DFT results

r2SCAN gives migration of phosphorus in the plane of the coincidence interface between Rh(111) and the Ti-terminated (111) face of TiN (matched at 16:13 surface cells, rotated by 13.9°, TiN strained by -0.4% and -0.4%) (remark: this method missed its lab check; an idealized interface) an energy of substitutional P above the most favourable P configuration there of 0.00 eV and a relative stability of the P interstitial/interstitialcy (energy above the lowest-energy P state there) of 1.14 eV.